We ran GGA-PBE on Bi3Sb (Fm-3m) (remark: doubtful: it includes the strain energy of another functional's geometry) and found that its energy of mixing from Sb and Bi in the Im-3m structure is 3.712 meV/atom.